Calculated properties

Calculations on the reaction Ti-O + NH3 → Ti-NH2 + H-O of one molecule with one Ti-O bond in non-crystalline TiSi2O6 (at one 2.18 Å bond picked for a low product, with the attacked Ti bonded to 6 O, and the leaving O to 3 Ti at angles of 92° and 98° to the bond) with rev-vdW-DF2 on r2SCAN+rVV10 geometries (remark: not checked against measurements; a learned potential made the glass; other bonds change too; the search is unsure in glasses with a metal) yield an E(pre-reaction complex) − E(empty glass) − E(free molecule) of -0.77 eV.
Calculations on the reaction Ge-Se + HCl → Ge-Cl + H-Se of one molecule with one Ge-Se bond in amorphous GeSe (at one 2.41 Å bond picked for a low transition state, with the attacked Ge bonded to 1 Se and 3 Ge, and the leaving Se to 2 Ge at an angle of 113° to the bond) with rev-vdW-DF2 on r2SCAN+rVV10 geometries (remark: not checked against measurements; a learned potential made the glass) yield an E(pre-reaction complex) − E(empty glass) − E(free molecule) of -0.56 eV.
With r2SCAN on r2SCAN+rVV10 geometries, we obtain for the reaction P-O + HBr → P-Br + H-O of one molecule with one P-O bond in borophosphosilicate glass with three B and two P to 14 Si (modelled as Si28B6P4O75) (at one 1.56 Å bond picked as typical, with the attacked P bonded to 4 O, and the leaving O to 1 P and 1 Si at an angle of 143° to the bond) (remark: not checked against measurements; the glass is a bond-switching model; includes a lasting rearrangement of the glass) an E(pre-reaction complex) − E(empty glass) − E(free molecule) of -0.11 eV.
Calculations on the reaction Si-O + H2 → Si-H + H-O of one molecule with one Si-O bond in non-crystalline ZrSiO4 (at one 1.67 Å bond picked for a low product, with the attacked Si bonded to 4 O, and the leaving O to 1 Si and 2 Zr at angles of 98° and 105° to the bond) with rev-vdW-DF2 on r2SCAN+rVV10 geometries (remark: not checked against measurements; a learned potential made the glass; the search is unsure in glasses with a metal) yield an E(pre-reaction complex) − E(empty glass) − E(free molecule) of -0.04 eV.
With PBE0-D3(BJ) on r2SCAN+rVV10 geometries, we obtain for the reaction Si-CH3 + CH3OH → Si-OCH3 + CH4 of one molecule with one Si-CH3 bond in porous organosilicate glass (SiCOH) with two methyl groups to three Si (modelled as Si27C18O45H54) (at one 1.83 Å bond picked as typical, with the attacked Si bonded to 3 O and 1 C, and the leaving C to 3 H and 1 Si at angles of 110°, 110° and 112° to the bond) (remark: not checked against measurements; the glass is a bond-switching model) an E(pre-reaction complex) − E(empty glass) − E(free molecule) of -0.47 eV.
Calculations on the reaction Se-Se + HF → Se-F + H-Se of one molecule with one Se-Se bond in non-crystalline As2Se3 (at one 2.33 Å bond picked as typical, with the attacked Se bonded to 1 Se and 1 As, and the leaving Se to 1 Se and 1 As at an angle of 103° to the bond) with r2SCAN on r2SCAN+rVV10 geometries (remark: not checked against measurements; a learned potential made the glass) yield an E(pre-reaction complex) − E(empty glass) − E(free molecule) of -0.37 eV.
Calculations on the reaction Ca-O + NH3 → Ca-NH2 + H-O of one molecule with one Ca-O bond in amorphous CaMgSi2O6 (at one 2.41 Å bond picked as typical, with the attacked Ca bonded to 7 O, and the leaving O to 1 Si and 3 Ca at angles of 98°, 101° and 161° to the bond) with PBE0-D3(BJ) on r2SCAN+rVV10 geometries (remark: not checked against measurements; a learned potential made the glass; other bonds change too; the search is unsure in glasses with a metal; includes a lasting rearrangement of the glass) yield an E(pre-reaction complex) − E(empty glass) − E(free molecule) of -0.04 eV.
Calculations on the reaction Ti-O + H2S → Ti-SH + H-O of one molecule with one Ti-O bond in amorphous TiO2 (at one 2.17 Å bond picked as typical, with the attacked Ti bonded to 6 O, and the leaving O to 3 Ti at angles of 102° and 112° to the bond) with r2SCAN on r2SCAN+rVV10 geometries (remark: not checked against measurements; a learned potential made the glass; other bonds change too; the search is unsure in glasses with a metal; includes a lasting rearrangement of the glass) yield an E(pre-reaction complex) − E(empty glass) − E(free molecule) of 4.02 eV.
With rev-vdW-DF2 on r2SCAN+rVV10 geometries, we obtain for the reaction Si-O + HCl → Si-Cl + H-O of one molecule with one Si-O bond in SiOₓ glass (x = 1.5, simulated as Si44O66) (at one 1.63 Å bond picked for a low product, with the attacked Si bonded to 4 O, and the leaving O to 2 Si at an angle of 153° to the bond) (remark: not checked against measurements; the glass is a bond-switching model) an E(pre-reaction complex) − E(empty glass) − E(free molecule) of -0.02 eV.
With r2SCAN on r2SCAN+rVV10 geometries, we obtain for the reaction Sn-O + H2O → Sn-OH + H-O of one molecule with one Sn-O bond in non-crystalline ZnSnO3 (at one 2.02 Å bond picked for a low transition state, with the attacked Sn bonded to 5 O, and the leaving O to 1 Zn and 2 Sn at angles of 117° and 141° to the bond) (remark: not checked against measurements; a learned potential made the glass; other bonds change too; the search is unsure in glasses with a metal; the energy may include a settling of the glass) an E(pre-reaction complex) − E(empty glass) − E(free molecule) of 0.13 eV.
Calculations on the reaction Si-N + CH3OH → Si-OCH3 + H-N of one molecule with one Si-N bond in non-crystalline Si2N2O (at one 1.74 Å bond picked for a low product, with the attacked Si bonded to 1 O and 3 N, and the leaving N to 3 Si at angles of 115° and 121° to the bond) with rev-vdW-DF2 on r2SCAN+rVV10 geometries (remark: not checked against measurements; a learned potential made the glass; other bonds change too) yield an E(pre-reaction complex) − E(empty glass) − E(free molecule) of 0.04 eV.
With PBE0-D3(BJ) on r2SCAN+rVV10 geometries, we obtain for the reaction Si-O + HCl → Si-Cl + H-O of one molecule with one Si-O bond in amorphous SiOCN containing 11 atomic percent hydrogen (modeled as Si40O40N18C10H14) (at one 1.6 Å bond picked as typical, with the attacked Si bonded to 4 O, and the leaving O to 2 Si at an angle of 142° to the bond) (remark: not checked against measurements; the glass is a bond-switching model) an E(pre-reaction complex) − E(empty glass) − E(free molecule) of -0.22 eV.
With r2SCAN+rVV10, we obtain for the reaction La-O + CH3OH → La-OCH3 + H-O of one molecule with one La-O bond in non-crystalline La2Si2O7 (at one 2.36 Å bond picked for a low transition state, with the attacked La bonded to 6 O, and the leaving O to 1 Si and 2 La at angles of 101° and 165° to the bond) (remark: not checked against measurements; a learned potential made the glass; other bonds change too; the search is unsure in glasses with a metal) an E(pre-reaction complex) − E(empty glass) − E(free molecule) of -1.03 eV.
With r2SCAN on r2SCAN+rVV10 geometries, we obtain for the reaction P=O + H2 → P(H)-OH of one molecule with one P=O bond in P-doped silica glass (PSG, atomic P/Si = 1/8, Si32P4O74 supercell) (at one 1.46 Å bond picked for a low transition state, with the attacked P bonded to 4 O, and the double bond's O to 1 P) (remark: not checked against measurements; the glass is a bond-switching model) an E(pre-reaction complex) − E(empty glass) − E(free molecule) of 0.06 eV.
Calculations on the reaction Si-O + H2S → Si-SH + H-O of one molecule with one Si-O bond in SiO2 glass with six Si atoms per OH group (represented by Si36O75H6) (at one 1.61 Å bond picked as typical, with the attacked Si bonded to 4 O, and the leaving O to 2 Si at an angle of 150° to the bond) with r2SCAN+rVV10 (remark: not checked against measurements; the glass is a bond-switching model) yield an E(pre-reaction complex) − E(empty glass) − E(free molecule) of -0.46 eV.
Calculations on the reaction Si-CH3 + HBr → Si-Br + CH4 of one molecule with one Si-CH3 bond in hydrogenated a-SiC containing 42 atom % H (Si40C44H60 supercell) (at one 1.88 Å bond picked for a low transition state, with the attacked Si bonded to 4 C, and the leaving C to 3 H and 1 Si at angles of 106°, 108° and 120° to the bond) with r2SCAN on r2SCAN+rVV10 geometries (remark: not checked against measurements; the glass is a bond-switching model) yield an E(pre-reaction complex) − E(empty glass) − E(free molecule) of 0.94 eV.